r2SCAN+rVV10 run on La6IrP2S3 in C2/m finished: states at the Fermi level per eV per atom of its element (La 5d) = 0.69, states at the Fermi level per eV per atom of its element (La 4f) = 0.073, states at the Fermi level per eV per atom of its element (Ir 5d) = 0.18, states at the Fermi level per eV per atom of its element (P 3p) = 0.073, states at the Fermi level per eV per atom of its element (S 3p) = 0.045
r2SCAN meta-GGA run on Pd6CuGa2 in P42/mnm finished: states at the Fermi level per eV per atom of its element (Pd 4d) = 0.32, states at the Fermi level per eV per atom of its element (Cu 3d) = 0.22, states at the Fermi level per eV per atom of its element (Ga 4s) = 0.079, states at the Fermi level per eV per atom of its element (Ga 4p) = 0.37